Simulation summary

At the ωB97X-D3(BJ) level, the gas-phase protolysis Zn(C2H5)2 + (CH3)3CNH2 → Zn((CH3)3CNH)(C2H5) + C2H6 shows a length of the newly formed Zn–N bond in the first product of 1.82 Å, a Mayer bond order of the new Zn-N bond in the first product of 0.99, a Hirshfeld atomic charge of zinc in product 1 of 0.48 e, a r(H–C) for the bond formed in the second product of 1.10 Å and a Mayer bond order of the second product's new hydrogen–carbon bond of 0.98.